| formula | symmetry | case | experiment | functional | result |
|---|---|---|---|---|---|
| monoclinic Hf₃ZrSe₃STe₄ | Cm | - | - | PBE+D3(BJ) | cell parameter a 26.35 Å; length of lattice vector b 3.778 Å; lattice parameter c 6.551 Å; density 7.379 g/cm^3; average nearest-neighbor distance 2.701 Å; β (conventional cell) 104.0 ° |
| monoclinic Nb₃WO₈ | P2/m | under 10 GPa pressure | - | DFT-PBE | cell parameter a 4.923 Å; length of lattice vector b 2.807 Å; lattice parameter c 9.875 Å; density 7.187 g/cm^3; average nearest-neighbor distance 1.982 Å; minimum distance from O to its nearest neighbors 1.954 Å |
| gallium nitride (GaN) | - | (0001) in-plane biaxial strain of +2% | unstrained GaN (hexagonal, P63mc): a = 3.189, c = 5.182 Å (300 K); unstrained GaN (wurtzite, P63mc): density = 6.1 g/cm³ (300 K) | DFT-PBE | cell parameter a 3.283 Å; lattice parameter c 5.199 Å; density 5.729 g/cm^3; average nearest-neighbor distance 1.980 Å; minimum distance from Ga to its nearest neighbors 1.980 Å; largest Ga–ligand distance in the first coordination shell 1.994 Å |
| orthorhombic ordered Hf₀.₂₅Zr₀.₇₅O₂ | Pmmm | - | - | DFT (r2SCAN) | cell parameter a 3.593 Å; length of lattice vector b 5.082 Å; lattice parameter c 7.187 Å; density 7.342 g/cm^3; average nearest-neighbor distance 2.196 Å |